First-principles data

Calculations on Cu2LaO4 (space group I41/a, No. 88) with r2SCAN yield a calculated E_g (direct) of 0.41 eV.
Calculations on VMo2C2 (space group Cmcm) with r2SCAN yield a volume of 10.8 Å³ per atom.